{"formula": "trigonal CoPd2O6", "sg": "P-31m", "xc": "r2SCAN+U+rVV10", "single-layer electron affinity [eV]": 6.58, "monolayer thickness excluding van der Waals radii [Å]": 1.91, "strain ε of the layer when freed from the bulk [%]": -0.3, "centre-to-centre layer separation in the crystal [Å]": 4.23, "closest atomic contact between neighboring layers [Å]": 2.85}
{"formula": "hexagonal InGaO3", "case": "missing In atom (v_In), Δμ at the growth limit of lowest defect ΔH_f", "xc": "r2SCAN with HSE06 band edges", "formation energy E_f of the defect with charge +2 for a Fermi level at the top of the valence band [eV]": 3.88, "formation energy E_f of the defect with charge +1 for a Fermi level at the top of the valence band [eV]": 4.88, "formation energy E_f of the defect with charge -2 for a Fermi level at the top of the valence band [eV]": 9.57, "formation energy E_f of the defect with charge -3 for a Fermi level at the top of the valence band [eV]": 11.63}
{"formula": "monoclinic HfO2", "sg": "P21/c", "case": "Si on Hf's site next to Si on Hf's site", "xc": "DFT-r2SCAN", "(+1/0) level relative to the valence band maximum [eV]": 0.30, "(0/−2) level relative to the valence band maximum [eV]": 4.06}
{"formula": "triclinic Ca4ZrN4(01-1) surface", "sg": "P-1", "case": "top layer Ca, then N and Ca, from the bulk band edges", "xc": "DFT-r2SCAN", "ionization potential [eV]": 2.52}